DFT results

Formula; System; Method; Remark; Hf 4f7/2 core ionization energy (relative to the vacuum level of the surface with no adsorbate, calibrated using one experimental peak) [eV]
fluorinated monoclinic HfO2(001), with 7.6 bridging F per nm²; "surface Hf atom (bonded to 4 O and 2 F, and to O of the adsorbate; 0.9 Å below the adsorbate-free surface's top heavy atom) beside intact adsorbed MoO2Cl2, coverage 0.95 per nm²"; PBEsol ΔSCF on r2SCAN+rVV10 geometries; "its lab check passed, but had no case like this; one of several forms of this termination; the surface is metastable, as it has a lower form; partly dissociated, with a bond stretched by over 18%; its calibration, in a metal, may not carry over; less sure for a transition metal in a compound"; 22.24